DFT results

According to ωB97M-V//ωB97X-D3(BJ), the gas-phase electron-impact dissociative ionization CoCl2(NH2) + e⁻ → NH2⁺ + CoCl2 + 2e⁻ (remark: not checked against measurements) has a thermochemical threshold Eth(0 K) of 12.35 eV.